{"compound": "Ba2ZnHfO5", "space_group": "Imma", "method": "r2SCAN", "ΔE_f [eV per atom]": -3.0}
{"compound": "KZr2TiN4", "space_group": "#166", "method": "r2SCAN", "elastic shear modulus [GPa]": 100, "E [GPa]": 248}
{"compound": "K2MgTe2", "space_group": "Ibam", "system": "Na on Mg's site", "method": "the study of a defect (r2SCAN, against HSE06's band edges, with one trapped carrier's self-interaction removed)", "dopant formation energy ΔE_f at E_F = E_VBM + E_g/2 [eV]": 0.00}
{"compound": "LiTlBa2Mg4W2O8(PO4)4 (001) surface", "space_group": "#5", "method": "r2SCAN+rVV10", "semilocal ionisation potential IP = E_vac − E_V [eV]": 9.75, "semilocal EA [eV]": 6.82}
{"compound": "beta-As2Te3", "space_group": "R-3m", "method": "r2SCAN+D4", "magnetic moment [μB/atom]": 0.0}
{"compound": "TiZnSb2 (103) surface", "space_group": "#122", "method": "r2SCAN+rVV10", "remark": "perhaps lowered by a distortion", "surface energy per unit area [J/m^2]": 0.2}
{"compound": "CuBS2", "space_group": "#26", "method": "r2SCAN+rVV10", "ΔE_f [eV per atom]": -0.4}
{"compound": "RbBa3Sr4Ir4Ta4O24", "space_group": "#215", "method": "r2SCAN", "V/N [A^3/atom]": 13}